{"formula": "orthorhombic ordered GeSe0.5Te0.5", "sg": "No. 26", "xc": "r²SCAN+rVV10", "ΔHf [eV/atom]": -0.09}
{"formula": "Mg5Se4Te", "sg": "I-4m2", "case": "(100) surface, 6.4 Å film", "xc": "HSE06", "avg. NN distance rNN [Å]": 2.547, "geometric slab thickness excluding atomic radii [Å]": 4.881, "smallest interatomic separation [Å]": 2.504}
{"formula": "SrScAs", "sg": "I4/mmm", "case": "Na substituting for Sr, 1 in 10", "xc": "PBEsol", "density of states N(E) averaged over approximately EF ± 0.4 eV [states/eV per atom]": 1.011}
{"formula": "Cd4HgSeTe4", "sg": "Imm2", "case": "(010) surface, 11.4 Å film", "xc": "PET-MAD-S 1.6+D3(BJ) (machine-learned potential)", "specific surface energy [J/m^2]": 0.42}
{"formula": "monoclinic CdHgIn8Sb8Se2", "sg": "No. 8", "xc": "PET-OMat-S (machine-learned potential)", "atomic volume [Å³/atom]": 35.5}
{"formula": "orthorhombic Ca5Zn2Al", "sg": "No. 69", "case": "Sn_Zn, 1-in-8 replacement", "xc": "HSE06", "density of states N(E) averaged over approximately EF ± 0.4 eV [states/eV per atom]": 0.606}
{"formula": "Ca2TiPd3Sb4", "sg": "C222", "case": "P substituting for Sb (site 1 of 3), 1 in 12", "xc": "PET-OMat-S (machine-learned potential)", "substitution energy [eV]": 0.06}
{"formula": "TaMoSe4", "sg": "Pm", "case": "sheet, 2 layers", "xc": "rVV10", "work function Φ [eV]": 5.58}
{"formula": "cubic MgIr2In (110)", "sg": "No. 225", "case": "6.7 Å thin film", "xc": "r2SCAN", "specific surface energy [J/m^2]": 1.82}
{"formula": "trigonal Ti3Si5C8", "sg": "No. 156", "case": "P_Si (site 1 of 5), 20% P-doped", "xc": "BLYP", "remark": "doubtful", "total spin magnetic moment of the cell [Bohr magnetons]": 0.000, "maximum spin magnetic moment on a single atom [Bohr magnetons]": 0.000}
{"formula": "trigonal In4GaAlSb6", "sg": "No. 156", "xc": "PET-MAD-S 1.6 (machine-learned potential)", "elastic stiffness constant C44 [GPa]": 20.20, "Voigt-Reuss-Hill Poisson ratio ν_VRH": 0.282, "Vickers hardness (empirical model) [GPa]": 3.446}
{"formula": "Ir3CuAl4", "sg": "P4/mmm", "xc": "r2SCAN", "unit cell dimension a [Å]": 2.970, "unit cell dimension c [Å]": 12.04}
{"formula": "orthorhombic Sr2Pd2SiGe5", "sg": "No. 38", "xc": "TPSS", "density of states N(E) averaged over approximately EF ± 0.4 eV [states/eV per atom]": 0.345}
{"formula": "tetragonal ordered TaW0.2Mo0.8 (110)", "sg": "No. 123", "case": "6.8 Å thin film", "xc": "HISS", "remark": "doubtful: it includes the strain energy of another functional's geometry", "specific surface energy [J/m^2]": 3.32}
{"formula": "Mg15Si", "sg": "P-6m2", "case": "neutral Mg vacancy (site 3 of 5), 48-atom cell", "xc": "HSE06", "remark": "doubtful", "density of states N(E) averaged over approximately EF ± 0.4 eV [states/eV per atom]": 0.340}
{"formula": "orthorhombic HfNb2P (010)", "sg": "No. 63", "case": "9.8 Å thin film", "xc": "TM", "remark": "doubtful: it includes the strain energy of another functional's geometry", "specific surface energy [J/m^2]": 2.68}
{"formula": "AgSO4", "sg": "I-4", "xc": "MS-PBEl", "density of states N(E) averaged over approximately EF ± 0.2 eV [states/eV per atom]": 0.615}
{"formula": "monoclinic Ag3Br3Cl2", "sg": "No. 8", "xc": "r2SCAN", "average nearest-neighbor distance around Cl (CN = 2) [Å]": 2.505, "average nearest-neighbor distance around Br (CN = 2) [Å]": 2.608}
{"formula": "BaAuZnGa2", "sg": "I-4m2", "xc": "PBEsol", "ΔHf [eV/atom]": -0.45}
{"formula": "orthorhombic Ba2MgP2", "sg": "No. 36", "xc": "r2SCAN", "unit cell dimension a [Å]": 4.483, "b-axis length [Å]": 16.98, "unit cell dimension c [Å]": 8.052}
{"formula": "Al2Si2P3Br3", "sg": "P31m", "case": "sheet, 3 layers", "xc": "sX-LDA", "theoretical lowest direct bandgap [eV]": 2.611}
{"formula": "rhombohedral LiCrCoIO6", "sg": "No. 146", "xc": "MACE-MPA-0 (machine-learned potential)", "remark": "doubtful: it relaxed to a cell whose proportions differ from the given one's by over 8%", "bulk modulus B0 [GPa]": 87}
{"formula": "rhombohedral CoOsF6 (11-20)", "sg": "No. 148", "case": "5.2 Å thin film", "xc": "HISS", "theoretical VBM–CBM gap [eV]": 3.69}
{"formula": "orthorhombic Fr2Pd3Te4", "sg": "No. 69", "xc": "PBEsol", "lowest optical phonon frequency at Γ (imaginary shown as negative) [1/cm]": 33.13}
{"formula": "hexagonal Ti2GaN", "sg": "No. 194", "case": "Ge_Ga, 1-in-8 replacement", "xc": "PBEsol", "substitution energy [eV]": -0.14}
{"formula": "monoclinic CaInO2Cl (100)", "sg": "No. 12", "case": "10.8 Å thin film", "xc": "LDA", "ionization energy [eV]": 6.62}
{"formula": "rhombohedral Ni", "sg": "No. 166", "case": "V_Ni (q = 0) (site 1 of 2), supercell of 27 atoms", "xc": "r2SCAN", "average nearest-neighbor outward relaxation at the defect site [Å]": -0.026, "displacement d_max of the most displaced host atom [Å]": 0.032}
{"formula": "Cs2IBr3F2", "sg": "I4mm", "xc": "HISS", "average electron effective mass [m_e]": 0.48}
{"formula": "Fe2PtNiN", "sg": "P4/mmm", "case": "Cd substituting for Ni, 1 in 6", "xc": "r2SCAN", "density of states N(E) averaged over approximately EF ± 0.4 eV [states/eV per atom]": 0.577, "spin polarization ratio near the Fermi energy [%]": -64.06, "total spin magnetic moment of the cell [Bohr magnetons]": 38.55, "maximum spin magnetic moment on a single atom [Bohr magnetons]": 2.917}
{"formula": "TiCl2", "sg": "R3m", "case": "sheet, 4 layers", "xc": "r²SCAN+D3(BJ)", "average electron effective mass [m_e]": 1.38}
{"formula": "VMoP2", "sg": "P-3m1", "case": "(10-10) surface, 5.4 Å film", "xc": "r2SCAN", "work function Φ [eV]": 4.88}
{"formula": "rhombohedral Mo6Ni7", "sg": "No. 166", "xc": "PBEsol", "atomic volume [Å³/atom]": 12.5}